Calculated properties

Sn1 Y1 Zr1 (space group P4/nmm, tetragonal), tin-119 Mössbauer spectra by DFT-r2SCAN → isomer shift against CaSnO3 or SnO2 (Sn) 1.69 mm/s, quadrupole splitting (Sn) 0.04 mm/s, field gradient Vzz (Sn) -0.53 ×10²¹ V/m², field gradient's asymmetry (Sn) 0.00
Cl5 Na1 Sn1 Tl2 (space group Cmc2_1, orthorhombic), tin-119 Mössbauer spectra by r²SCAN+rVV10 → isomer shift against CaSnO3 or SnO2 (Sn) 4.14 mm/s, quadrupole splitting (Sn) -0.56 mm/s, field gradient Vzz (Sn) 6.65 ×10²¹ V/m², field gradient's asymmetry (Sn) 0.27
K2 O7 Sn2 Ti2 (space group P-3m1, trigonal), tin-119 Mössbauer spectra by DFT-r2SCAN → isomer shift against CaSnO3 or SnO2 (Sn) 2.53 mm/s, quadrupole splitting (Sn) 2.15 mm/s, field gradient Vzz (Sn) -25.9 ×10²¹ V/m², field gradient's asymmetry (Sn) 0.00
Ag1 Ba1 In2 Sn1 (space group Imm2, orthorhombic), tin-119 Mössbauer spectra by DFT-r2SCAN → isomer shift against CaSnO3 or SnO2 (Sn) 1.98 mm/s, quadrupole splitting (Sn) 0.58 mm/s, field gradient Vzz (Sn) -6.55 ×10²¹ V/m², field gradient's asymmetry (Sn) 0.63
N2 Se2 Sn1 (space group C2/m, monoclinic), tin-119 Mössbauer spectra by r²SCAN+rVV10 → isomer shift against CaSnO3 or SnO2 (Sn) 1.32 mm/s, quadrupole splitting (Sn) 0.02 mm/s, field gradient Vzz (Sn) -0.26 ×10²¹ V/m², field gradient's asymmetry (Sn) 0.11
Cr1 Cu1 Se4 Sn1 (space group Imma, orthorhombic), tin-119 Mössbauer spectra by DFT-r2SCAN → isomer shift against CaSnO3 or SnO2 (Sn) 1.62 mm/s, quadrupole splitting (Sn) 0.16 mm/s, field gradient Vzz (Sn) -1.94 ×10²¹ V/m², field gradient's asymmetry (Sn) 0.13
Mg1 Mn1 S4 Sn1 (space group Imma, orthorhombic), tin-119 Mössbauer spectra by DFT-r2SCAN → isomer shift against CaSnO3 or SnO2 (Sn) 1.18 mm/s, quadrupole splitting (Sn) 0.67 mm/s, field gradient Vzz (Sn) -7.97 ×10²¹ V/m², field gradient's asymmetry (Sn) 0.21
Sn4 Zn1 (space group I4/mmm, tetragonal), tin-119 Mössbauer spectra by DFT-r2SCAN → isomer shift against CaSnO3 or SnO2 (Sn) 2.54 mm/s, quadrupole splitting (Sn) -0.09 mm/s, field gradient Vzz (Sn) 1.03 ×10²¹ V/m², field gradient's asymmetry (Sn) 0.58
O1 Sn1 (space group Cmce, orthorhombic), tin-119 Mössbauer spectra by r²SCAN+rVV10 → isomer shift against CaSnO3 or SnO2 (Sn) 3.00 mm/s, quadrupole splitting (Sn) 2.43 mm/s, field gradient Vzz (Sn) -29.2 ×10²¹ V/m², field gradient's asymmetry (Sn) 0.15
In3 Mg3 Sn2 (space group Pmmm, orthorhombic), tin-119 Mössbauer spectra by DFT-r2SCAN → isomer shift against CaSnO3 or SnO2 (Sn) 2.47 mm/s, quadrupole splitting (Sn) 0.51 mm/s, field gradient Vzz (Sn) -5.81 ×10²¹ V/m², field gradient's asymmetry (Sn) 0.59
Ba1 Mg4 Sn2 (space group P4_2/mnm, tetragonal), tin-119 Mössbauer spectra by DFT-r2SCAN → isomer shift against CaSnO3 or SnO2 (Sn) 1.94 mm/s, quadrupole splitting (Sn) -0.99 mm/s, field gradient Vzz (Sn) 11.5 ×10²¹ V/m², field gradient's asymmetry (Sn) 0.49
Cd1 Cl5 In1 Sn1 (space group C2/c, monoclinic), tin-119 Mössbauer spectra by r²SCAN+rVV10 → isomer shift against CaSnO3 or SnO2 (Sn) 4.37 mm/s, quadrupole splitting (Sn) 0.46 mm/s, field gradient Vzz (Sn) -5.47 ×10²¹ V/m², field gradient's asymmetry (Sn) 0.33
Au1 Se4 Sn1 (space group C2/m, monoclinic), tin-119 Mössbauer spectra by r²SCAN+rVV10 → isomer shift against CaSnO3 or SnO2 (Sn) 1.58 mm/s, quadrupole splitting (Sn) -0.34 mm/s, field gradient Vzz (Sn) 4.14 ×10²¹ V/m², field gradient's asymmetry (Sn) 0.05
Ba1 Cd1 F8 Sn2 (space group P2/m, monoclinic), tin-119 Mössbauer spectra by r²SCAN+rVV10 → isomer shift against CaSnO3 or SnO2 (Sn) 3.58 mm/s, quadrupole splitting (Sn) 1.68 mm/s, field gradient Vzz (Sn) -20.3 ×10²¹ V/m², field gradient's asymmetry (Sn) 0.06
Ni1 O6 Sm2 Sn1 (space group P2_1/c, monoclinic), tin-119 Mössbauer spectra by DFT-r2SCAN → isomer shift against CaSnO3 or SnO2 (Sn) 0.19 mm/s, quadrupole splitting (Sn) 0.21 mm/s, field gradient Vzz (Sn) -2.29 ×10²¹ V/m², field gradient's asymmetry (Sn) 0.75
Cu4ZnSn (space group F-43m), 119Sn Mössbauer spectrum by DFT-r2SCAN → isomer shift against CaSnO3 or SnO2 (Sn) 1.70 mm/s, quadrupole splitting (Sn) 0.00 mm/s
Au4Sn2BiSb (space group I4/mmm), 119Sn Mössbauer spectrum by DFT-r2SCAN → isomer shift against CaSnO3 or SnO2 (Sn) 2.50 mm/s, quadrupole splitting (Sn) -0.10 mm/s, field gradient Vzz (Sn) 1.22 ×10²¹ V/m², field gradient's asymmetry (Sn) 0.00
Au2 Ba1 Sn2 (space group I4/mmm, tetragonal), tin-119 Mössbauer spectra by DFT-r2SCAN → isomer shift against CaSnO3 or SnO2 (Sn) 2.24 mm/s, quadrupole splitting (Sn) 1.07 mm/s, field gradient Vzz (Sn) -12.9 ×10²¹ V/m², field gradient's asymmetry (Sn) 0.00
La3 Rh9 Si2 Sn3 (space group P-62m, hexagonal), tin-119 Mössbauer spectra by DFT-r2SCAN → isomer shift against CaSnO3 or SnO2 (Sn) 1.51 mm/s, quadrupole splitting (Sn) -0.54 mm/s, field gradient Vzz (Sn) 6.52 ×10²¹ V/m², field gradient's asymmetry (Sn) 0.15
In2 Mg8 Sn1 (space group C2/m, monoclinic), tin-119 Mössbauer spectra by DFT-r2SCAN → isomer shift against CaSnO3 or SnO2 (Sn) 2.17 mm/s, quadrupole splitting (Sn) 0.32 mm/s, field gradient Vzz (Sn) -3.63 ×10²¹ V/m², field gradient's asymmetry (Sn) 0.62
Ag1 Ca2 Sn1 (space group Fm-3m, cubic), tin-119 Mössbauer spectra by DFT-r2SCAN → isomer shift against CaSnO3 or SnO2 (Sn) 1.98 mm/s, quadrupole splitting (Sn) 0.00 mm/s
Ge1 Sn1 Zr1 (space group Cmcm, orthorhombic), tin-119 Mössbauer spectra by DFT-r2SCAN → isomer shift against CaSnO3 or SnO2 (Sn) 1.85 mm/s, quadrupole splitting (Sn) 1.09 mm/s, field gradient Vzz (Sn) -13.2 ×10²¹ V/m², field gradient's asymmetry (Sn) 0.06
Li4 Se4 Sn1 (space group Pnma, orthorhombic), tin-119 Mössbauer spectra by DFT-r2SCAN → isomer shift against CaSnO3 or SnO2 (Sn) 1.49 mm/s, quadrupole splitting (Sn) -0.36 mm/s, field gradient Vzz (Sn) 4.31 ×10²¹ V/m², field gradient's asymmetry (Sn) 0.07
Al3 Ge1 Ir1 Sn1 Y3 (space group P-6, hexagonal), tin-119 Mössbauer spectra by DFT-r2SCAN → isomer shift against CaSnO3 or SnO2 (Sn) 1.75 mm/s, quadrupole splitting (Sn) 1.15 mm/s, field gradient Vzz (Sn) -13.8 ×10²¹ V/m², field gradient's asymmetry (Sn) 0.00
Hf1 Sn2 (space group Fddd, orthorhombic), tin-119 Mössbauer spectra by DFT-r2SCAN → isomer shift against CaSnO3 or SnO2 (Sn) 1.99 mm/s, quadrupole splitting (Sn) 1.39 mm/s, field gradient Vzz (Sn) -15.9 ×10²¹ V/m², field gradient's asymmetry (Sn) 0.58
Ga3 Ni4 Sn1 Sr2 (space group P-4m2, tetragonal), tin-119 Mössbauer spectra by DFT-r2SCAN → isomer shift against CaSnO3 or SnO2 (Sn) 1.79 mm/s, quadrupole splitting (Sn) 0.86 mm/s, field gradient Vzz (Sn) -10.4 ×10²¹ V/m², field gradient's asymmetry (Sn) 0.00
La6 O12 Sn1 (space group P-1, triclinic), tin-119 Mössbauer spectra by DFT-r2SCAN → isomer shift against CaSnO3 or SnO2 (Sn) 0.20 mm/s, quadrupole splitting (Sn) -0.73 mm/s, field gradient Vzz (Sn) 8.75 ×10²¹ V/m², field gradient's asymmetry (Sn) 0.14
Mg6 Pd5 Sn1 (space group Immm, orthorhombic), tin-119 Mössbauer spectra by DFT-r2SCAN → isomer shift against CaSnO3 or SnO2 (Sn) 2.04 mm/s, quadrupole splitting (Sn) 0.33 mm/s, field gradient Vzz (Sn) -3.91 ×10²¹ V/m², field gradient's asymmetry (Sn) 0.22
F5 Rb1 Sn1 (space group C2/c, monoclinic), tin-119 Mössbauer spectra by DFT-r2SCAN → isomer shift against CaSnO3 or SnO2 (Sn) -0.21 mm/s, quadrupole splitting (Sn) -1.81 mm/s, field gradient Vzz (Sn) 21.6 ×10²¹ V/m², field gradient's asymmetry (Sn) 0.24
Ba2Pt2In3Sn (space group Cm), 119Sn Mössbauer spectrum by DFT-r2SCAN → isomer shift against CaSnO3 or SnO2 (Sn) 1.94 mm/s, quadrupole splitting (Sn) -0.71 mm/s, field gradient Vzz (Sn) 8.37 ×10²¹ V/m², field gradient's asymmetry (Sn) 0.34
Cr2 Fe3 O24 P6 Sn1 (space group P1, triclinic), tin-119 Mössbauer spectra by DFT-r2SCAN → isomer shift against CaSnO3 or SnO2 (Sn) -0.23 mm/s, quadrupole splitting (Sn) -0.33 mm/s, field gradient Vzz (Sn) 3.85 ×10²¹ V/m², field gradient's asymmetry (Sn) 0.48
Mg8PtSn2 (space group Immm), 119Sn Mössbauer spectrum by DFT-r2SCAN → isomer shift against CaSnO3 or SnO2 (Sn) 1.95 mm/s, quadrupole splitting (Sn) -0.19 mm/s, field gradient Vzz (Sn) 2.06 ×10²¹ V/m², field gradient's asymmetry (Sn) 0.86